Calculated properties

Within ωB97M-V//ωB97X-D3(BJ), the gas-phase dissociation TiCl3(NEt2)⁺ → TiCl3⁺ + NEt2 (remark: not checked against measurements; the ion is at best metastable) is found to have a dissociation energy at 0 K of 3.52 eV.
Within PBE0-D3(BJ)//ωB97X-D3(BJ), the gas-phase silylation CrO2Cl2 + SiH4 → CrO2(SiH3)Cl + HCl (remark: not checked against measurements; a species has a lower, rearranged form) is found to have a reaction enthalpy at 298 K of 38.5 kJ/mol.
Slip by 1/2[1-1-1] on (110) in In (I4/mmm) was studied in PBEsol on r2SCAN geometries (remark: not checked against measurements), where its unstable stacking fault energy (relaxed only along the normal) equals 141 mJ/m².
Within ωB97X-D3(BJ), gaseous InI3⁺ (doublet, cation of: indium triiodide) is found to have a shortest In-I distance (center to ligand) of 2.526 Å, a longest In-I distance (center to ligand) of 2.651 Å, a smallest I-In-I angle of 76 degrees and a largest I-In-I angle of 142 degrees.
A Zn atom (neighbours O at 1.90, 1.97 and 1.98 Å; nearest metal Ga at 2.79 Å; 1.99 Å from the defect) at an O vacancy (charge +1; the missing O was bonded to 1 Ga and 3 Zn; nearest metals Ga at 1.6 Å, Zn at 2.0 Å, Zn at 2.0 Å, Zn at 2.6 Å and Zn at 3.5 Å) in amorphous oxide with a metal composition of In:Ga:Zn = 1:3:6 was studied in LAK on r2SCAN geometries (remark: not checked against measurements; a learned potential made the glass; the isotropic part lacks core polarization; this form is never the stable one in HSE06), where its isotropic ⁶⁷Zn hyperfine coupling equals 67.0 MHz, its principal ⁶⁷Zn hyperfine value (smallest in size) equals 55.3 MHz, its principal ⁶⁷Zn hyperfine value (middle in size) equals 63.1 MHz and its principal ⁶⁷Zn hyperfine value (largest in size) equals 82.7 MHz.
Within PBEsol, the Σ49 (9-14)[11-2] symmetric tilt grain boundary in bcc W (remark: not checked against measurements) is found to have a work of separation of 5.27 J/m².
Within r2SCAN+rVV10, the W(CO)6/CoSi2(111) adsorption system, bare substrate with Si-Co-Si trilayer termination (adsorbed as the whole molecule, 0.91 per square nanometre) (remark: partly dissociated, with a bond stretched by over 18%; at best metastable, as a reacted form is lower in r2SCAN+rVV10) is found to have a net Bader charge on the adsorbate of -2.48 e and a work function change on adsorption of -0.14 eV.
Within rev-vdW-DF2//r2SCAN+rVV10, pentakis(dimethylamido)tantalum adsorbed on a full inhibitor layer of acetic acid (bound by AcOH → C2H3O2* + ½ H2; 6.7 per nm²) on bare Cu(111) slab (lateral cell area: 1.48 nm²) (remark: not checked against measurements) is found to have a molecular adsorption energy (negative if bound) of -0.50 eV.
An O atom (bonded to 2 In and 2 Zn; 3.94 Å from the defect) at interstitial H (charge -1; as H on metal; nearest metals In at 1.9 Å, In at 1.9 Å, Zn at 2.9 Å, Ga at 3.1 Å and Zn at 3.7 Å) in amorphous InGaZnO4 (cooled at 270 K/ps) was studied in HSE06 on r2SCAN geometries (remark: such values missed their lab check; a learned potential made the glass; usually not the lowest form at this charge), where its quadrupole coupling C_Q of ¹⁷O equals -2.69 MHz.
The complex formed by a Ge dopant on a Si site and a P dopant on a Si site in alpha-quartz SiO2 (P3221) (charge 0, spin 1/2, about C1 symmetry, nucleus: P with 4 O at 1.49 to 1.55 Å, part of the defect, 3.17 Å from the atom with the most spin) was studied in PBEsol on HSE06 geometries (remark: this charge is never the stable one; the isotropic part lacks core polarization; in a test radical the isotropic part was over 25% off the all-electron value), where its isotropic ³¹P hyperfine coupling a equals 20.6 MHz and its axial ³¹P hyperfine coupling b (A∥ = a + 2b) equals 5.61 MHz.
AlCl on Mo(110) (simulation cell of 1.12 nm² in the surface plane) was studied in rev-vdW-DF2 (remark: lies above a mixture of thinner and denser layers in rev-vdW-DF2), where its work function (3.6 per nm²) equals 5.29 eV and its mean Bader charge per adsorbate (3.6 per nm²) equals 0.31 e.
Within harmonic transition-state theory on optB88-vdW//rev-vdW-DF2, *CH3CH(CH3)CHC(CH3)CH3 → *CH3C(CH3)CHC(CH3)CH3 + *H over Ru(10-11) (remark: the same calculation in rev-vdW-DF2 missed its lab check on barriers) is found to have a log10 of the forward rate constant in s⁻¹ (200 °C) of 11.0, a log10 of the forward rate constant in s⁻¹ (300 °C) of 11.3, a log10 of the forward rate constant in s⁻¹ (400 °C) of 11.5, a log10 of the backward rate constant in s⁻¹ (300 °C, per site at unit coverages) of 7.5 and a log10 of the reaction probability per collision from the gas (300 °C) of 0.0.